Formula  Space group  System  Theory  Remark  Result
Zr5NbAu2  P-4m2  -  PET-OMat-S (machine-learned potential)  -  arithmetic mean of the Voigt and Reuss shear moduli 54.14 GPa; VRH-averaged elastic modulus E 141.2 GPa; elastic stiffness c11 229.5 GPa; elastic stiffness c12 61.61 GPa; elastic stiffness c13 64.78 GPa; elastic stiffness c33 242.8 GPa
orthorhombic GaBAsSb  Pmm2  -  PBEsol  -  bulk modulus 81 GPa
tetragonal CdBeGeO₄  I4̄  -  PBEsol  -  bulk modulus 103 GPa
tetragonal FeCeGe₃  I4mm  uniaxial [001] strain of +2%, laterally clamped  EV93  doubtful: the average over energy may be far from the value at the Fermi level itself, and can even change the other way  average DOS within approximately ±0.2 eV of the Fermi level 1.102 states/eV per atom
rhombohedral BiKSTe  R3m  -  LDA  without LO-TO splitting  highest-frequency Γ mode without LO–TO splitting 211 1/cm
trigonal TaTiS₃Se  P3m1  keeping the HfTaS₃Se lattice  r²SCAN+rVV10  -  nearest-neighbor distance averaged over all atoms 2.488 Å; average of the 6 shortest interatomic distances from the Ti site 2.501 Å
tetragonal Sn₂Y₂La₂O  I4/mmm  -  PBEsol  -  lowest zone-centre optic mode frequency (negative when imaginary) 67.03 1/cm; phonon-limited basal-plane resistivity at 300 K 104.3 μΩ cm; phonon-limited resistivity along the c axis at 300 K 121.5 μΩ cm; λ 0.459; 300 K electron mean free path 2.470 nm
tetragonal Zn₅SSe₄  I4̄  -  r2SCAN  -  directionally averaged hole effective mass (harmonic mean) 0.304 m₀
HgZn3S2Te2  R3m  -  r2SCAN  -  mean atomic volume 25.4 Å³/atom
hexagonal ZnCaSi  P6₃/mmc  -  PBEsol  -  mean atomic volume 20.4 Å³/atom
hexagonal AlTa₂TiC₂  P6₃/mmc  keeping the TiMo₂AlC₂ lattice  HSE06  -  theoretical band gap 0.00 eV
orthorhombic CaSr₂BaSe₄  Cmmm  (010) in-plane biaxial strain of +0.75%  PBEsol  without LO-TO splitting  highest-frequency Γ mode without LO–TO splitting 191 1/cm